Computed values

Compound	Space group	System	Theory	Surface energy [J/m2]
yttrium scandium selenide YScSe2	R-3m, No. 166	(10-14) surface	r²SCAN	0.48
tungsten diboride	Pmmn, No. 59	(210) surface	r²SCAN	3.47
zinc gallium telluride Zn9Ga4Te11	Cm, No. 8	(110) surface	r²SCAN	0.32
Fe2MnGa intermetallic	Fm-3m, No. 225	(110) surface	r²SCAN	1.57
Cs2Nb(O2)F5	Fmm2	(011) surface	r²SCAN+rVV10	0.17
iron ditelluride	Pa-3, No. 205	(110) surface	r²SCAN	0.44
FeCo5Ga4 intermetallic	P4/mmm, No. 123	(111) surface	r²SCAN	1.90
actinium arsenide AcAs	Fm-3m, No. 225	(100) surface	r²SCAN+rVV10	0.73